OH-terminated amorphous SiO$_{2}$ (4.1 OH nm⁻²), band of the bend of OH bonded to Si (the higher in wavenumber of 2 such; one mode per cell) at the reacting site after the step O-H* + O-Ru(C5H5)* → (O)2Ru* + CpH (earlier: RuCp2 binds at O-H and loses Cp as CpH), 1.5 nm² supercell
functional: rev-vdW-DF2
remark: not checked against measurements; one small patch, and a learned potential made the glass; the product may have lower forms
infrared intensity per cell for polarization perpendicular to the surface: 1.4 km/mol

β-phase Si$_{3}$N$_{4}$ (0001) surface with areal densities of 6.0 OH/nm² and 6.0 NH/nm², band of the symmetric N-C stretch of CH3 bonded to N (3 modes per cell) at the reacting site after the step O-H* + Hf(NMe2)4 → O-Hf(NMe2)3* + HNMe2, 1.5 nm² supercell
functional: rev-vdW-DF2
remark: not checked against measurements; the product may have lower forms
infrared intensity per cell for polarization perpendicular to the surface: 130 km/mol